Computed values

ωB97X-D3(BJ) predicts that gaseous MoCl2Br3⁻ (triplet, anion of: tribromodichloromolybdenum) has a widest angle at molybdenum between Mo–Br and Mo–Cl bonds of 120 ° and a ∠Cl–Mo–Cl of 120 °.